rhombohedral indium gallium zinc oxide (R3m), Tiᵢ center by HSE06 (remark: a lower state may be missing; the guest may have taken a host atom's site; this method missed its lab check on levels) -> no-phonon line energy for hole trapping by the defect in charge state +3 2.48 eV, Franck-Condon shift d_FC for capture of a hole by a center of charge +3 1.27 eV, average vibrational quantum for hole capture by a center of charge +3 68 meV, HR factor S, lower limit (h⁺ capture, charge state +3) 18.6, classical barrier for nonradiative hole capture in charge state +3 0.29 eV, luminescence band maximum for radiative capture of a hole by the defect with charge +3 1.21 eV
cristobalite-like GeSe2 (I-42d), interstitial P by r2SCAN+rVV10 with HSE06 band edges (remark: a lower state may be missing; a charge may not be stable) -> zero-phonon line for electron capture in charge state 0 1.35 eV, E_rel (e⁻ capture at q = 0) 0.67 eV, average phonon energy ⟨ħω⟩ for electron trapping at a defect of charge 0 11 meV, lower bound on the HR factor for electron capture at charge 0 58.2, classical energy barrier to non-radiative electron capture by the defect in charge state 0 0.17 eV, free-to-bound emission linewidth at room temperature (electron capture in charge state 0) 0.44 eV